Formula, System, Functional, Shortest bond length from Ge to the ligand's amine N [Å], Longest bond length from Ge to the ligand's amine N [Å], Shortest bond length from Ge to hydroxide [Å], Longest bond length from Ge to hydroxide [Å]
aqueous [Ge(C2H4NO2)2(OH)4]²⁻, "octahedral, singlet, ligand bound by 2 amine N; ligand, in any protonation state: glycinate", B3LYP-D4/C-PCM with no outer waters, 2.072, 2.148, 1.872, 1.896